{"compound": "Ru_2 cluster on α-cristobalite SiO2(101) (4.9 NH2/nm²)", "system": "lowest-energy isomer identified, without surface reaction", "method": "PBEsol", "remark": "the same calculation in r2SCAN+rVV10 missed its lab check; the surface is metastable, as it has a lower form", "formation energy per atom with respect to bulk metal [eV]": 4.27, "per-atom atomisation energy of the adsorbed cluster into gas-phase atoms, leaving the clean slab [eV]": 3.50}
{"compound": "3-atom Mo cluster on CH3-terminated Si(111), with one CH3 per top-layer Si atom", "system": "lowest-energy isomer identified, without surface reaction", "method": "r²SCAN+rVV10", "remark": "this method missed its lab check; rests on an intact structure that is metastable against reacting with the surface", "formation energy per atom with respect to bulk metal [eV]": 4.36, "per-atom atomisation energy of the adsorbed cluster into gas-phase atoms, leaving the clean slab [eV]": 1.63}